When a fcc gold(111)/tetragonal strontium peroxide (001) junction is calculated with r2SCAN+rVV10 (remark: this method failed a lab check: work of separation), the W_sep is 0.661 J/m^2. We ran r2SCAN+rVV10 on a β-TeO3(10-11)/cubic silicon(111) junction and found that its W_sep is 4.31 J/m^2, its d_min (film–substrate) is 1.60 Å and its interface dipole (ID) is 1.89 eV. We ran r2SCAN+rVV10 on an orthorhombic strontium hafnate (001)/tetragonal tin dioxide (100) junction and found that its W_sep is 2.33 J/m^2, its d_min (film–substrate) is 1.99 Å and its interface dipole (ID) is -1.46 eV. When I4/mmm NbPd3(001) on P63/mmc Cr2AlC(0001), fit 2 is calculated with r2SCAN+rVV10, the W_sep is 5.11 J/m^2, the d_min (film–substrate) is 2.42 Å and the CPD is 0.0670 eV. When a rock-salt magnesium oxide (100)/hexagonal SrAgP(10-14) junction, lattice match 2 is calculated with r2SCAN+rVV10, the W_sep is 0.584 J/m^2, the d_min (film–substrate) is 2.27 Å and the interface dipole (ID) is -0.629 eV. When Fddd TiSi2(001) on P63/mmc Nb4AlC3(0001) is calculated with r2SCAN+rVV10, the W_sep is 4.35 J/m^2, the d_min (film–substrate) is 2.55 Å and the CPD is -1.02 eV. When Pnma NiGe(101) on Fm-3m Co2MnSi(111) is calculated with r2SCAN+rVV10, the W_sep is 4.22 J/m^2, the d_min (film–substrate) is 2.23 Å and the CPD is 1.06 eV. We ran r2SCAN+rVV10 on a bcc lithium(110)/monoclinic Ti8Se3(001) junction, lattice match 3 and found that its W_sep is 1.62 J/m^2, its d_min (film–substrate) is 2.48 Å and its CPD is -0.514 eV. We ran r2SCAN+rVV10 on F-43m BAs(110) on P-4m2 Ga2AsP(100) [zincblende (110)] and found that its W_sep is 1.22 J/m^2, its d_min (film–substrate) is 2.03 Å and its interface dipole (ID) is 0.209 eV. We ran r2SCAN+rVV10 on an α-BaCu2S2(001)/trigonal tellurium(10-10) junction and found that its W_sep is 0.845 J/m^2, its d_min (film–substrate) is 2.51 Å and its interface dipole (ID) is 0.286 eV. We ran r2SCAN+rVV10 on a CrB-type nickel monoboride (111)/cubic ScPd3(100) junction and found that its W_sep is 3.57 J/m^2, its d_min (film–substrate) is 2.06 Å and its CPD is 1.20 eV. We ran r2SCAN+rVV10 on Cmcm Ta3N5(110) on P63mc ZnO(11-20) and found that its W_sep is 1.58 J/m^2, its d_min (film–substrate) is 1.89 Å and its interface dipole (ID) is 0.335 eV. When Fm-3m Mg2Ge(110) on P212121 Ag2SiO3(010), fit 2 is calculated with r2SCAN+rVV10, the W_sep is 2.10 J/m^2, the d_min (film–substrate) is 1.95 Å and the interface dipole (ID) is -1.20 eV. When a body-centered tetragonal indium(101)/L12 HfIr3(100) junction, lattice match 3 is calculated with r2SCAN+rVV10, the W_sep is 3.83 J/m^2, the d_min (film–substrate) is 2.67 Å and the CPD is -1.13 eV. When an orthorhombic La3TaO7(110)/rhombohedral potassium lutetium sulfide (0001) junction is calculated with r2SCAN+rVV10, the W_sep is 1.82 J/m^2, the d_min (film–substrate) is 2.49 Å and the interface dipole (ID) is 2.62 eV. We ran r2SCAN+rVV10 on an orthorhombic Ag3Sn(001)/hexagonal lanthanum(0001) junction and found that its W_sep is 2.10 J/m^2, its d_min (film–substrate) is 2.99 Å and its CPD is 1.08 eV.